DFT results

With DFT (LDA), we obtain for an atomically thin sheet of TaW₂S₃Se₃ in Cm (3-layer) a density of electronic states g(E) within roughly 0.2 eV on either side of the Fermi level of 0.352 states/eV per atom. With DFT-PBEsol, we obtain for AuCuSnBi in P3m1 a volume of 21.8 Å^3/atom. With DFT-r2SCAN, we obtain for a neutral Ge-on-Si antisite defect (next to 3 Ge and 1 Si) in ordered Ge₀.₃₇₅Si₀.₆₂₅ in I4̄2m (supercell size: 64 atoms) an average outward relaxation of the first-neighbor shell around the defect of 0.038 Å and a displacement d_max of the most displaced host atom of 0.038 Å. Calculations on Zn on the Ga site (site 1 of 3) in Ga₃Al₅N₇As in Cm (sublattice concentration 1/6) with DFT-PBEsol (remark: doubtful: the cell isn't fully relaxed) yield a ΔE_sub of -0.04 eV.